DFT results

formula & space group & case & theory & remark & defect formation energy [eV] \\
\hline
Zn3TeO6 & R3 & neutral Zn vacancy (site 1 of 3), 40-atom cell, from the pure elements & r2SCAN & - & 6.2 \\
MoAl12 & Im-3, #204 & neutral H interstitial defect, 26-atom cell, Mo-rich & LDA & doubtful: it includes the strain energy of another functional's geometry & 0.2 \\
SnSi3Ge4 & I-42m & neutral Ge interstitial, 32-atom cell, from the pure elements & r2SCAN & - & 4.1 \\
Au2Bi & Fd-3m & neutral Bi vacancy, 24-atom cell, Bi-rich & PET-MAD-S 1.6 (machine-learned potential) & - & 0.7 \\
WRuIr2O8 & Cmmm, #65 & neutral Ir vacancy, 24-atom cell, from the pure elements & PBE & - & 0.5 \\
Ti2HfCN2 & P-3m1 & neutral Hf vacancy, 24-atom cell, from the pure elements & AM05 & doubtful: it includes the strain energy of another functional's geometry & 3.9 \\
α-GeTe & R3m & neutral Te vacancy, 32-atom cell, Ge-rich & PBE & - & 2.1 \\
Hf2Ta2TiSe10 & P3m1 & neutral Se vacancy (site 4 of 10), 45-atom cell, from the pure elements & rev-vdW-DF2 & doubtful: it includes the strain energy of another functional's geometry & 3.6 \\
Ru3Sb & Pm-3m, #221 & neutral Ru vacancy, 32-atom cell, Sb-rich & r2SCAN & - & 0.7 \\
Ga2Al2P3As & Pmm2, #25 & neutral Al vacancy, 32-atom cell, from the pure elements & PBE+D3(BJ) & doubtful: it includes the strain energy of another functional's geometry & 4.8 \\
cubic BaTiO3 & Pm-3m, #221 & neutral Ba vacancy, 40-atom cell, from the pure elements & MACE-MPA-0+D3(BJ) (machine-learned potential) & - & 8.4 \\
W4SSe7 & P3m1 & neutral W vacancy (site 3 of 4), 36-atom cell, from the pure elements & PBE+D3(BJ) & - & 5.2 \\
Hg2ZnTeS2 & Cm, #8 & neutral Zn self-interstitial, 30-atom cell, from the pure elements & PBE & - & 1.0 \\
Sn5C4Ge & Cm, #8 & neutral C vacancy (site 1 of 4), 30-atom cell, from the pure elements & LDA & doubtful: it includes the strain energy of another functional's geometry & -2.6 \\
NaH & I4/mmm, #139 & neutral O interstitial defect, under +1% of biaxial strain in the (001) plane, 32-atom cell, H-rich & PBEsol & doubtful: it includes the strain energy of another functional's geometry & -3.4 \\
Zn2SSe & P3m1, #156 & neutral S vacancy, 36-atom cell, from the pure elements & r²SCAN+D3(BJ) & - & 4.4 \\
MgAl2SiO6 & P-3m1, #164 & neutral Mg vacancy, 40-atom cell, from the pure elements & SevenNet-0+D3(BJ) (machine-learned potential) & - & 9.0 \\
TaMo3S6Te2 & P-6m2, #187 & neutral Ta antisite on the Mo site (next to 6 Te), 36-atom cell, from the pure elements & PBE+D3(BJ) & - & 0.1 \\
NaLiTa2O6 & R3, #146 & neutral Ta vacancy (site 1 of 2), 40-atom cell, from the pure elements & PBE & doubtful & 17.9 \\
SrCa2F6 & I4/mmm, #139 & neutral Sr vacancy, 36-atom cell, from the pure elements & r2SCAN & - & 15.0 \\
Li2Sb2Se3S & P1, #1 & neutral N interstitial defect, 32-atom cell, from the pure elements & AM05 & doubtful: it includes the strain energy of another functional's geometry & 1.9 \\
tetragonal gamma-LiAlO2 & - & neutral Al antisite on the Li site, 32-atom cell, from the pure elements & RPBE+D3 & doubtful: it includes the strain energy of another functional's geometry & 4.3 \\
KRb2Au3Sb2 & R-3m & neutral Rb-on-K antisite, 32-atom cell, from the pure elements & PET-OMat-S (machine-learned potential) & - & -0.1 \\
MoCrS4 & P-6m2, #187 & neutral Cr antisite on the S site (next to 3 Cr), 24-atom cell, from the pure elements & rVV10 & doubtful & 3.5 \\